## IrCo$_{2}$Ag in P4/mmm
LDA (VWN) results
electronic density of states near the Fermi level (within about 0.2 eV): 1.450 states/eV per atom
Fermi velocity averaged over the Fermi surface: 2.693 10⁵ m/s
near-E$_{F}$ spin polarization: -59.65 %
maximum spin magnetic moment on a single atom: 1.834 μ_B

## GeSi$_{4}$C$_{4}$Sn in Imm2, +3% biaxial strain in the (001) plane
PBEsol results
remark: doubtful: the k-mesh, or the interpolation on it, may be too coarse
electronic density of states near the Fermi level (within about 0.2 eV): 0.143 states/eV per atom

## ordered Mo$_{0.5}$W$_{0.5}$N in P-6m2, +2.4% biaxial strain in the (10-10) plane, other dimensions held
PBEsol results
electronic density of states near the Fermi level (within about 0.2 eV): 0.568 states/eV per atom
mean in-plane normal stress in the tension-positive convention: 19.65 GPa

## FeAg in P4/mmm
PBEsol results
electronic density of states near the Fermi level (within about 0.2 eV): 0.989 states/eV per atom
Fermi velocity averaged over the Fermi surface: 3.671 10⁵ m/s
near-E$_{F}$ spin polarization: -70.96 %
maximum spin magnetic moment on a single atom: 2.901 μ_B